Relaxed structures from a DFT study of N on Ge's site at the 90° Shockley partial in Ge (Fd-3m)

They can include metastable forms and reference structures, such as a clean host or a free molecule. Learned potentials proposed many of the starting structures, and made any amorphous part.

The defect in the dipole's cell (Ge575N, charge -1), relaxed in r2SCAN:
576
Lattice="19.6782 -19.7375 0.0104 21.9969 19.7375 -0.0297 0 0 16.0607" pbc="T T T"
Ge 20.502 -16.862 0.021
Ge 22.783 -16.021 0.017
Ge 15.725 -13.596 0.019
Ge 22.697 -13.563 0.013
Ge 18.044 -12.755 0.018
Ge 24.976 -12.694 0.009
Ge 11.009 -10.311 0.021
Ge 18.021 -10.284 0.014
Ge 24.955 -10.254 0.007
Ge 20.345 -9.458 0.011
Ge 20.381 -6.993 0.012
Ge 27.267 -7.001 -0.004
Ge 15.734 -6.166 0.006
Ge 22.709 -6.167 0.009
Ge 29.572 -6.218 0.011
Ge 8.613 -6.149 0.012
Ge 8.526 -3.671 0.001
Ge 15.837 -3.694 0.006
Ge 22.824 -3.705 0.014
Ge 3.819 -2.879 0.025
Ge 18.211 -2.883 0.007
Ge 25.161 -2.879 0.018
Ge 18.519 -0.429 0.012
Ge 1.12 0.408 0.038
Ge 20.853 0.412 -0.004
Ge 35.511 2.744 0.038
Ge 7.673 2.92 -0.003
Ge 21.151 2.864 0.005
Ge 14.355 3.02 0.016
Ge 23.499 3.696 0.009
Ge 37.807 3.667 0.006
Ge 16.657 3.768 0.003
Ge 30.649 6.072 0.025
Ge 16.718 6.205 0.001
Ge 23.609 6.158 0.002
Ge 32.997 6.918 -0.001
Ge 19.027 6.999 -0.004
Ge 25.951 6.969 0.009
Ge 19.049 9.445 -0.008
Ge 25.982 9.438 0
Ge 14.476 10.222 -0.015
Ge 21.352 10.276 -0.011
Ge 28.316 10.254 0.015
Ge 21.316 12.732 -0.017
Ge 28.29 12.733 -0.002
Ge 23.619 13.561 -0.012
Ge 23.511 16.021 -0.01
Ge 18.886 16.814 -0.014
Ge 29.741 -3.799 0.134
Ge 3.489 -0.414 0.088
Ge 7.948 0.45 0.075
Ge 30.618 3.566 0.065
Ge 32.168 -3.226 0.342
Ge 13.921 0.641 0.277
Ge 32.457 -0.79 0.84
Ge 11.602 0.65 1.308
N 33.309 -4.187 1.533
Ge 34.74 -0.801 1.788
Ge 11.041 3.005 1.842
Ge 12.199 -6.089 1.947
Ge 33.081 -6.03 1.899
Ge 12.234 -3.582 1.878
Ge 34.96 -3.278 1.905
Ge 8.741 7.113 1.937
Ge 17.042 -16.872 2.029
Ge 19.335 -16.024 2.029
Ge 19.234 -13.566 2.023
Ge 26.146 -13.5 2
Ge 14.5 -12.811 2.024
Ge 21.537 -12.735 2.018
Ge 14.503 -10.311 2.015
Ge 21.509 -10.277 2.015
Ge 28.429 -10.188 1.98
Ge 16.842 -9.472 2.023
Ge 9.84 -9.447 2.03
Ge 23.813 -9.437 2.014
Ge 30.753 -9.392 1.996
Ge 16.879 -6.99 2.025
Ge 23.848 -6.986 2.016
Ge 9.845 -6.935 2.015
Ge 30.772 -6.939 1.998
Ge 19.225 -6.175 2.021
Ge 26.158 -6.163 2.008
Ge 5.028 -3.691 2.037
Ge 19.336 -3.706 2.025
Ge 26.274 -3.713 2.02
Ge 21.689 -2.881 2.018
Ge 7.352 -2.829 2.047
Ge 14.68 -2.82 1.991
Ge 28.822 -0.468 1.998
Ge 21.966 -0.424 1.996
Ge 17.49 0.422 2.042
Ge 24.337 0.4 1.951
Ge 39.353 0.401 1.997
Ge 4.272 2.896 2.018
Ge 17.716 2.88 2.015
Ge 24.658 2.853 2.004
Ge 34.155 3.508 2.01
Ge 27.053 3.639 2.009
Ge 20.04 3.699 2.014
Ge 6.518 3.787 1.982
Ge 13.27 3.901 1.997
Ge 34.157 6.033 2.002
Ge 27.128 6.12 2.006
Ge 20.146 6.156 2.005
Ge 13.299 6.307 2.007
Ge 29.492 6.909 2.048
Ge 15.606 7.044 2.011
Ge 22.466 6.989 2.007
Ge 29.508 9.416 2.019
Ge 15.608 9.474 2.012
Ge 22.5 9.451 2.001
Ge 17.906 10.275 1.997
Ge 24.821 10.275 2.004
Ge 17.862 12.715 1.987
Ge 24.795 12.742 2
Ge 20.148 13.543 1.991
Ge 27.115 13.576 2.005
Ge 20.031 15.992 1.991
Ge 22.311 16.841 1.998
Ge 22.006 19.304 2.01
Ge 28.596 -2.93 2.096
Ge 15.176 -0.387 2.087
Ge 4.67 0.44 2.092
Ge 31.708 2.719 2.127
Ge 7.083 -0.356 2.2
Ge 31.1 0.318 2.547
Ge 11.739 -0.357 3.611
Ge 35.731 0.285 3.845
Ge 11.131 -2.768 3.913
Ge 38.148 -0.455 3.943
Ge 9.887 3.865 3.861
Ge 9.878 6.292 3.919
Ge 18.771 16.822 3.94
Ge 20.515 -16.853 4.034
Ge 22.794 -16.005 4.034
Ge 15.72 -13.606 4.026
Ge 22.7 -13.553 4.024
Ge 18.042 -12.765 4.027
Ge 24.989 -12.712 4.017
Ge 11.008 -10.315 4.033
Ge 18.022 -10.295 4.025
Ge 24.966 -10.264 4.013
Ge 20.345 -9.467 4.022
Ge 13.337 -9.438 4.013
Ge 27.262 -9.427 3.993
Ge 20.383 -7.003 4.022
Ge 27.292 -6.993 4.004
Ge 13.354 -6.931 3.989
Ge 22.704 -6.17 4.02
Ge 29.596 -6.195 4.005
Ge 8.684 -6.062 4.034
Ge 15.717 -6.136 4.03
Ge 36.178 -3.826 4.001
Ge 15.793 -3.653 4.038
Ge 22.818 -3.713 4.021
Ge 8.669 -3.539 4.026
Ge 3.791 -2.889 4.032
Ge 18.189 -2.868 4.034
Ge 25.143 -2.892 4.021
Ge 32.008 -2.79 3.973
Ge 3.472 -0.422 4.039
Ge 25.345 -0.434 3.996
Ge 1.144 0.421 4.015
Ge 20.874 0.409 4.04
Ge 27.655 0.365 3.966
Ge 35.468 2.776 3.977
Ge 14.292 2.909 3.981
Ge 21.165 2.864 4.017
Ge 7.623 3.023 4.016
Ge 16.604 3.713 4.018
Ge 23.515 3.692 4.011
Ge 37.791 3.657 3.992
Ge 16.696 6.169 4.013
Ge 23.622 6.159 4.009
Ge 32.997 6.911 4.018
Ge 19.009 6.978 4.009
Ge 25.968 6.974 4.009
Ge 12.163 7.092 4.006
Ge 19.037 9.429 4.001
Ge 12.156 9.515 4.011
Ge 26.002 9.454 4.007
Ge 21.34 10.264 4.008
Ge 28.342 10.288 4.017
Ge 14.435 10.351 3.979
Ge 21.303 12.721 4
Ge 14.41 12.809 3.984
Ge 28.338 12.786 4.007
Ge 16.727 13.495 4.024
Ge 23.605 13.549 4.002
Ge 23.492 16.007 3.998
Ge 29.756 -3.782 4.065
Ge 18.5 -0.413 4.089
Ge 14.033 0.445 4.065
Ge 28.165 2.796 4.052
Ge 30.645 6.06 4.089
Ge 30.615 3.553 4.165
Ge 8.048 0.632 4.302
Ge 31.158 -0.669 4.889
Ge 10.359 0.645 5.344
Ge 28.862 -0.598 5.838
Ge 39.336 0.394 5.945
Ge 10.921 2.989 5.869
Ge 17.009 -16.878 6.034
Ge 19.313 -16.037 6.038
Ge 19.224 -13.575 6.037
Ge 26.127 -13.504 6.039
Ge 14.555 -12.748 6.033
Ge 21.53 -12.744 6.034
Ge 14.531 -10.27 6.019
Ge 21.502 -10.286 6.031
Ge 28.394 -10.244 5.997
Ge 9.84 -9.454 6.043
Ge 16.864 -9.452 6.029
Ge 23.808 -9.454 6.021
Ge 30.688 -9.436 6.027
Ge 16.897 -6.982 6.026
Ge 23.837 -7.006 6.024
Ge 30.692 -7.014 6.026
Ge 9.846 -6.946 6.037
Ge 19.239 -6.171 6.028
Ge 26.144 -6.193 6.012
Ge 32.967 -6.18 6.049
Ge 12.195 -6.097 6.013
Ge 26.22 -3.76 6.031
Ge 5.011 -3.713 6.027
Ge 19.351 -3.709 6.029
Ge 12.223 -3.592 5.989
Ge 28.522 -2.998 6.014
Ge 35.104 -2.953 6.039
Ge 21.7 -2.88 6.029
Ge 7.314 -2.825 6.021
Ge 34.859 -0.478 5.981
Ge 21.986 -0.427 6.042
Ge 24.319 0.414 6.028
Ge 4.27 2.9 6.031
Ge 17.704 2.871 6.026
Ge 24.635 2.867 6.031
Ge 20.038 3.69 6.021
Ge 27.009 3.676 6.033
Ge 34.318 3.654 6.031
Ge 6.52 3.797 6.044
Ge 13.231 3.753 5.994
Ge 27.111 6.146 6.029
Ge 34.236 6.13 6.018
Ge 13.266 6.202 5.997
Ge 20.144 6.152 6.016
Ge 15.562 7.033 6
Ge 22.469 6.976 6.017
Ge 8.735 7.059 5.954
Ge 22.5 9.439 6.012
Ge 29.499 9.442 6.034
Ge 15.571 9.488 5.99
Ge 17.894 10.239 6.009
Ge 24.822 10.26 6.015
Ge 17.873 12.673 6.013
Ge 24.788 12.728 6.007
Ge 20.142 13.553 6.001
Ge 27.107 13.556 6.012
Ge 19.984 16.008 5.963
Ge 22.284 16.842 5.983
Ge 22.024 19.313 5.982
Ge 32.841 -3.757 6.079
Ge 14.638 -2.819 6.072
Ge 6.801 -0.384 6.13
Ge 4.497 0.432 6.071
Ge 17.32 0.426 6.098
Ge 29.466 6.952 6.06
Ge 14.894 -0.349 6.204
Ge 31.994 2.81 6.173
Ge 32.596 0.414 6.495
Ge 10.227 -0.39 7.621
Ge 10.85 -2.805 7.918
Ge 27.898 0.356 7.914
Ge 36.026 0.365 7.937
Ge 9.888 3.847 7.911
Ge 20.499 -16.862 8.047
Ge 22.781 -16.02 8.046
Ge 15.736 -13.576 8.047
Ge 22.696 -13.561 8.042
Ge 18.054 -12.743 8.048
Ge 24.975 -12.691 8.038
Ge 18.027 -10.275 8.043
Ge 24.955 -10.248 8.034
Ge 13.347 -9.463 8.03
Ge 20.35 -9.453 8.039
Ge 27.255 -9.425 8.007
Ge 13.381 -6.973 8.005
Ge 20.386 -6.989 8.041
Ge 27.283 -6.984 8.023
Ge 8.614 -6.151 8.042
Ge 15.736 -6.165 8.036
Ge 22.713 -6.164 8.035
Ge 29.588 -6.174 8.037
Ge 36.31 -3.804 7.994
Ge 8.526 -3.672 8.03
Ge 15.841 -3.694 8.039
Ge 22.821 -3.702 8.043
Ge 3.807 -2.882 8.041
Ge 18.218 -2.885 8.04
Ge 25.153 -2.88 8.037
Ge 18.522 -0.431 8.043
Ge 25.495 -0.43 7.994
Ge 38.331 -0.446 7.992
Ge 20.856 0.409 8.028
Ge 28.197 2.816 8.014
Ge 35.52 2.805 8.043
Ge 7.672 2.92 8.026
Ge 21.153 2.861 8.034
Ge 14.354 3.022 8.042
Ge 23.501 3.692 8.039
Ge 37.822 3.694 8.031
Ge 16.654 3.777 8.021
Ge 16.711 6.22 8.01
Ge 23.612 6.154 8.032
Ge 9.866 6.27 7.963
Ge 33 6.919 8.027
Ge 12.164 7.048 8.001
Ge 19.027 6.998 8.023
Ge 25.954 6.966 8.039
Ge 19.046 9.443 8.019
Ge 25.984 9.436 8.03
Ge 12.159 9.47 8.003
Ge 14.454 10.281 8.022
Ge 21.348 10.278 8.014
Ge 28.319 10.25 8.045
Ge 14.423 12.716 8.032
Ge 21.314 12.737 8.008
Ge 28.292 12.731 8.027
Ge 16.721 13.502 8.002
Ge 23.617 13.561 8.013
Ge 23.493 16.021 7.996
Ge 18.878 16.825 8.003
Ge 11.011 -10.31 8.052
Ge 29.614 -3.724 8.078
Ge 3.485 -0.416 8.113
Ge 1.117 0.408 8.064
Ge 7.948 0.45 8.104
Ge 30.613 3.585 8.096
Ge 30.645 6.084 8.059
Ge 31.926 -2.979 8.199
Ge 13.923 0.642 8.305
Ge 32.486 -0.642 8.751
Ge 11.603 0.65 9.335
Ge 34.794 -0.64 9.781
Ge 12.234 -3.582 9.908
Ge 11.041 3.003 9.87
Ge 26.125 -13.526 10.03
Ge 21.537 -12.735 10.048
Ge 14.505 -10.308 10.046
Ge 21.508 -10.277 10.045
Ge 28.381 -10.245 10.01
Ge 30.694 -9.487 10.023
Ge 23.811 -9.439 10.044
Ge 30.687 -7.068 10.027
Ge 23.844 -6.988 10.045
Ge 9.846 -6.937 10.047
Ge 26.155 -6.168 10.036
Ge 12.199 -6.09 9.978
Ge 35.224 -3.032 10.03
Ge 14.681 -2.82 10.021
Ge 28.806 -0.453 10.026
Ge 21.958 -0.424 10.038
Ge 24.322 0.4 9.997
Ge 39.355 0.408 10.026
Ge 4.26 2.884 10.046
Ge 17.714 2.883 10.035
Ge 24.654 2.853 10.04
Ge 34.169 3.515 10.045
Ge 27.049 3.644 10.046
Ge 20.041 3.696 10.041
Ge 6.505 3.768 10.011
Ge 13.27 3.9 10.024
Ge 34.16 6.037 10.033
Ge 27.126 6.123 10.043
Ge 20.147 6.151 10.03
Ge 13.298 6.306 10.032
Ge 15.608 7.038 10.026
Ge 22.466 6.988 10.034
Ge 8.716 7.071 9.966
Ge 15.61 9.465 10.021
Ge 22.5 9.451 10.025
Ge 17.907 10.27 10.024
Ge 24.822 10.275 10.031
Ge 17.87 12.712 10.016
Ge 24.797 12.743 10.024
Ge 20.154 13.548 10.018
Ge 27.117 13.576 10.031
Ge 20.05 15.999 10.005
Ge 22.325 16.841 10.016
Ge 22.007 19.303 10.037
Ge 17.041 -16.864 10.059
Ge 19.335 -16.023 10.059
Ge 19.235 -13.564 10.053
Ge 14.505 -12.807 10.055
Ge 9.842 -9.451 10.063
Ge 16.845 -9.47 10.054
Ge 16.882 -6.989 10.056
Ge 32.976 -6.276 10.095
Ge 19.229 -6.174 10.051
Ge 5.019 -3.692 10.058
Ge 19.344 -3.706 10.062
Ge 26.243 -3.714 10.056
Ge 21.7 -2.881 10.058
Ge 28.553 -2.915 10.103
Ge 7.345 -2.83 10.072
Ge 15.175 -0.386 10.117
Ge 4.662 0.431 10.12
Ge 17.489 0.424 10.068
Ge 29.492 6.909 10.087
Ge 29.508 9.416 10.055
Ge 32.957 -3.854 10.201
Ge 7.078 -0.358 10.228
Ge 31.705 2.758 10.169
Ge 31.103 0.352 10.477
Ge 11.737 -0.357 11.639
Ge 11.127 -2.767 11.942
Ge 35.743 0.328 11.895
Ge 9.884 3.854 11.891
Ge 9.873 6.277 11.949
Ge 24.978 -12.729 12.049
Ge 24.944 -10.285 12.047
Ge 27.236 -9.465 12.027
Ge 13.336 -9.442 12.046
Ge 27.244 -7.037 12.042
Ge 13.354 -6.934 12.021
Ge 29.555 -6.31 12.041
Ge 36.348 -3.793 12.046
Ge 38.163 -0.452 11.978
Ge 25.351 -0.434 12.036
Ge 1.139 0.416 12.048
Ge 27.664 0.366 12.005
Ge 35.479 2.8 12.029
Ge 14.29 2.909 12.01
Ge 21.162 2.865 12.049
Ge 7.619 3.014 12.046
Ge 16.605 3.706 12.041
Ge 23.511 3.695 12.044
Ge 37.801 3.668 12.029
Ge 16.699 6.158 12.032
Ge 23.619 6.162 12.04
Ge 19.012 6.97 12.034
Ge 25.964 6.978 12.043
Ge 12.16 7.072 12.038
Ge 19.044 9.418 12.022
Ge 12.156 9.489 12.04
Ge 26 9.458 12.038
Ge 14.472 10.235 12.042
Ge 21.344 10.262 12.033
Ge 28.34 10.291 12.049
Ge 21.315 12.72 12.022
Ge 28.337 12.789 12.037
Ge 16.729 13.504 12.033
Ge 23.614 13.548 12.029
Ge 23.497 16.005 12.027
Ge 18.906 16.835 12.017
Ge 20.509 -16.858 12.066
Ge 22.788 -16.014 12.065
Ge 15.725 -13.599 12.059
Ge 22.691 -13.563 12.057
Ge 18.046 -12.76 12.059
Ge 11.009 -10.322 12.068
Ge 18.025 -10.292 12.056
Ge 20.347 -9.465 12.054
Ge 20.384 -7.002 12.054
Ge 22.705 -6.169 12.052
Ge 8.682 -6.062 12.064
Ge 15.717 -6.137 12.061
Ge 29.581 -3.905 12.084
Ge 15.792 -3.653 12.069
Ge 22.832 -3.713 12.067
Ge 8.663 -3.538 12.054
Ge 3.793 -2.892 12.062
Ge 18.189 -2.866 12.065
Ge 25.166 -2.892 12.08
Ge 3.468 -0.427 12.071
Ge 18.494 -0.409 12.121
Ge 14.031 0.446 12.095
Ge 20.867 0.41 12.078
Ge 28.163 2.799 12.09
Ge 30.645 6.055 12.132
Ge 32.999 6.899 12.057
Ge 14.456 12.652 12.054
Ge 31.806 -3.01 12.228
Ge 30.612 3.542 12.22
Ge 8.045 0.625 12.333
Ge 31.238 -0.66 12.776
Ge 10.356 0.64 13.375
Ge 28.925 -0.65 13.818
Ge 10.919 2.984 13.902
Ge 28.391 -10.257 14.029
Ge 12.193 -6.097 14.044
Ge 12.22 -3.592 14.018
Ge 35.188 -2.967 14.033
Ge 34.876 -0.504 14.017
Ge 39.333 0.393 13.987
Ge 13.229 3.746 14.028
Ge 13.266 6.194 14.033
Ge 20.142 6.153 14.047
Ge 8.734 7.048 13.986
Ge 15.579 6.977 14.041
Ge 22.466 6.979 14.048
Ge 15.607 9.411 14.039
Ge 22.499 9.441 14.042
Ge 17.908 10.225 14.029
Ge 24.82 10.263 14.047
Ge 17.898 12.661 14.009
Ge 24.788 12.73 14.039
Ge 20.163 13.545 14.026
Ge 27.107 13.558 14.044
Ge 20.05 16.001 14.034
Ge 22.33 16.843 14.038
Ge 22.026 19.31 14.02
Ge 17.011 -16.88 14.072
Ge 19.314 -16.039 14.073
Ge 19.223 -13.577 14.07
Ge 26.125 -13.511 14.07
Ge 14.543 -12.768 14.067
Ge 21.529 -12.747 14.067
Ge 14.524 -10.284 14.051
Ge 21.499 -10.288 14.065
Ge 9.838 -9.454 14.073
Ge 16.858 -9.46 14.061
Ge 23.805 -9.457 14.056
Ge 30.692 -9.462 14.058
Ge 16.893 -6.988 14.057
Ge 23.828 -7.007 14.059
Ge 30.696 -7.044 14.067
Ge 9.845 -6.946 14.068
Ge 33.002 -6.285 14.066
Ge 19.236 -6.173 14.06
Ge 26.136 -6.2 14.052
Ge 26.256 -3.764 14.099
Ge 5.009 -3.713 14.061
Ge 19.349 -3.709 14.06
Ge 28.591 -3.04 14.124
Ge 21.7 -2.88 14.065
Ge 7.312 -2.826 14.053
Ge 14.633 -2.818 14.101
Ge 21.987 -0.427 14.075
Ge 4.495 0.428 14.102
Ge 17.314 0.428 14.13
Ge 24.323 0.416 14.064
Ge 4.269 2.897 14.062
Ge 17.701 2.874 14.058
Ge 24.634 2.869 14.063
Ge 34.303 3.605 14.086
Ge 20.035 3.692 14.053
Ge 27.007 3.679 14.07
Ge 6.519 3.792 14.075
Ge 27.109 6.149 14.061
Ge 34.223 6.095 14.062
Ge 29.465 6.954 14.096
Ge 29.497 9.443 14.066
Ge 32.968 -3.867 14.171
Ge 6.8 -0.386 14.163
Ge 14.889 -0.348 14.236
Ge 31.983 2.717 14.22
Ge 32.586 0.271 14.572
Ge 10.227 -0.391 15.654
Ge 10.85 -2.805 15.95
Ge 27.96 0.337 15.924
Ge 9.888 3.847 15.944
Ge 27.256 -9.434 16.039
Ge 13.379 -6.975 16.035
Ge 36.324 -3.841 16.017
Ge 38.325 -0.461 16.031
Ge 25.53 -0.434 16.009
Ge 35.995 0.277 16.025
Ge 28.205 2.804 16.038
Ge 9.867 6.27 15.997
Ge 12.163 7.047 16.039
Ge 12.166 9.469 16.042
Ge 14.475 12.639 16.035
Ge 16.75 13.471 15.993
Ge 13.345 -9.466 16.06
